[r2SCAN] WMnIr₆ in P4/mmm: shortest Ir–Ir distance = 2.70 Å, shortest W–Ir distance = 2.71 Å, shortest Mn–Ir distance = 2.72 Å
[r2SCAN+rVV10] Cs₄Ag₆S₅ in P31m: convex hull distance ΔE_hull = 22 meV per atom, E_coh per atom = 3.17 eV per atom, volumetric mass density = 4.57 g/cm³
[r2SCAN] RhPt₃Si₄ in Pm: reflectance at a wavelength of 450 nm = 45 %, reflectance at a wavelength of 550 nm = 42 %, reflectance at a wavelength of 633 nm = 42 %, reflectance at a wavelength of 650 nm = 42 %
[r2SCAN] Na2SrP4O12 in P4/nbm: VB1–VB2 splitting = 0.07 eV
[r2SCAN] Rh₃S₈ in P2₁/c: shortest S–S distance = 2.08 Å, shortest Rh–S distance = 2.36 Å
[r2SCAN] LiSr₈ in I4/mmm: V/N = 52.4 A^3/atom
[r2SCAN] MnNiAs in P-62m: G = 51.4 GPa, Young's modulus (Y) = 135 GPa, Poisson's coefficient ν = 0.31, volumetric mass density = 7.63 g/cm³, bulk modulus B = 118 GPa, universal elastic anisotropy (AU) = 0.19
[HSE06] ScPuO₃ in Pnma: calculated Eg (direct) = 2.96 eV